Simulation summary

## first intermediate (IM1) of the aqueous Ga(OH)2(H2O)-SbH2 + HF reaction (Ga–Sb cleavage, GaSb cluster model), 3 further explicit waters, etchant at 1 mol/L, a path on which the metal first binds the new group; at this point: with the bond whole and a new group other than water on the metal
ωB97M-V/SMD//B3LYP-D4 results
Ga(central)–Sb(leaving) Wiberg index: 1
IAO partial charge of the central Ga: 1.02 e
IAO charge on the leaving Sb: 0.15 e
Wiberg bond index (WBI) for the new Ga-F bond: 0.55

## the second transition state in the aqueous cleavage of the Ga-Sb bond of Ga(OH)2(H2O)-SbH2 (a cluster model of GaSb) by water, 3 further explicit waters, in pure water, hydrolysis; at this point: Ga-O forms and Ga-Sb breaks
ωB97M-V/SMD//B3LYP-D4 results
Ga(central)–Sb(leaving) Wiberg index: 0.66
IAO partial charge of the central Ga: 1.12 e
IAO charge on the leaving Sb: 0.66 e
Wiberg index for the partially formed Ga-O bond: 0.11